DFT results

| Formula | Space group | Theory | Result |
|---|---|---|---|
| Ra₄PbO₅ | I4, #79 | HSE06 | computed minimum direct band gap 3.81 eV; computed band gap with SOC 3.47 eV; computed E_g^dir (with SOC) 3.70 eV |
| Hf(SO₄)₂·4H₂O | Fddd, #70 | HSE06 | computed minimum direct band gap 6.68 eV; computed band gap with SOC 6.65 eV; computed E_g^dir (with SOC) 6.68 eV |
| Rb₂Mg(SO₄)₂·6H₂O | P2₁/c, #14 | HSE06 | computed minimum direct band gap 7.05 eV; computed band gap with SOC 7.05 eV |
| Sr₂BiAuO₆ | C2/m, #12 | r2SCAN | computed minimum direct band gap 1.93 eV; computed band gap with SOC 1.86 eV |